{"compound": "La2ScGe2(100) slab", "space_group": "#127", "system": "7.5 Å thick film", "method": "BEEF-vdW", "remark": "doubtful: it includes the strain energy of another functional's geometry", "surface energy [J/m²]": 1.25}
{"compound": "TaNb2C3(100) slab", "space_group": "#129", "system": "4.7 Å thick film", "method": "HISS+SOC", "remark": "doubtful: it includes the strain energy of another functional's geometry", "surface energy [J/m²]": 3.80}